{"compound": "F-decorated V_O near the interface between the (001) face of monoclinic HfO2 and amorphous SiO2", "system": "z = 0.5 Å into m-HfO2, with z = 0 at interface 2", "method": "r²SCAN", "remark": "one site in one model; shallow levels aren't counted; includes a wider rearrangement of the stack", "stable charge with the Fermi level at the VBM of monoclinic HfO2 [e]": 1, "stable charge with the Fermi level at the CBM of monoclinic HfO2 [e]": -2}